DFT results

We ran r2SCAN meta-GGA on Rb substituting for K in KIO3 in R3c (1 in 6) and found that its lattice constant a is 6.313 Å, its lattice constant c is 15.61 Å, its mean distance from the doped site to its 6 nearest neighbours is 3.057 Å and its change in volume per atom is 1.021 %. We ran HSE06 hybrid DFT on Ca₂OS in Pmmn, No. 59 and found that its lattice constant a is 3.845 Å, its lattice constant b is 4.570 Å, its lattice constant c is 8.778 Å, its density is 2.761 g/cm³, its mean distance to the nearest neighbour is 2.415 Å and its mean distance from Ca to its nearest neighbour is 2.278 Å. When a Ge-for-Al substitution (site 6 of 6) in Al₃PAsSb in P1, No. 1 (1 out of 24) is calculated with r2SCAN meta-GGA, the lattice constant a is 4.073 Å, the lattice constant b is 7.081 Å, the lattice constant c is 10.79 Å, the mean distance from the doped site to its 4 nearest neighbours is 2.559 Å and the change in volume per atom is -0.315 %. When a Pd-for-Ti substitution (site 1 of 2) in barium titanate in C222₁, No. 20 (1 out of 6) is calculated with DFT (PBEsol), the lattice constant a is 5.694 Å, the lattice constant b is 9.862 Å, the lattice constant c is 13.86 Å, the mean distance from the doped site to its 6 nearest neighbours is 2.000 Å and the change in volume per atom is -0.349 %. When ZrTiPd14 in P4/mmm is calculated with r2SCAN meta-GGA, the lattice constant a is 5.559 Å and the lattice constant c is 7.872 Å. We ran r2SCAN meta-GGA on a Rh-for-Nb substitution (12-fold site) in Nb₅Se₄ in I4/m, No. 87 (1 out of 15) and found that its lattice constant a is 9.970 Å, its lattice constant c is 3.400 Å, its mean distance from the doped site to its 12 nearest neighbours is 2.879 Å and its change in volume per atom is -0.891 %. When Sn substituting for Sb (8-fold site) in CuZr2Sb3 in P-4m2 (1 in 12) is calculated with DFT (PBEsol), the lattice constant a is 3.878 Å, the lattice constant c is 8.570 Å, the mean distance from the doped site to its 8 nearest neighbours is 2.865 Å and the change in volume per atom is 0.205 %. When Sc₃GeTe₂ in C2/c, No. 15 is calculated with r2SCAN meta-GGA, the lattice constant a is 7.144 Å, the lattice constant b is 12.20 Å and the lattice constant c is 7.039 Å. We ran r2SCAN meta-GGA on Rh₃Pt₄Pd in C2/m, No. 12 and found that its lattice constant a is 5.485 Å, its lattice constant b is 5.480 Å and its lattice constant c is 8.259 Å. We ran r2SCAN meta-GGA on Co9AgCu2 in C2/m and found that its lattice constant a is 5.159 Å, its lattice constant b is 5.161 Å and its lattice constant c is 10.77 Å. When a Te-for-Se substitution (site 2 of 2) in SnSSe in R3m, No. 160 (1 out of 8) is calculated with r2SCAN meta-GGA, the lattice constant a is 7.621 Å, the lattice constant c is 18.60 Å, the mean distance from the doped site to its 3 nearest neighbours is 2.883 Å and the change in volume per atom is 1.839 %. When Sn substituting for Si (site 2 of 2) in MgBeSi2As4 in I-4 (1 in 16) is calculated with r2SCAN meta-GGA, the lattice constant a is 5.597 Å, the lattice constant c is 10.91 Å, the mean distance from the doped site to its 4 nearest neighbours is 2.604 Å and the change in volume per atom is 0.977 %.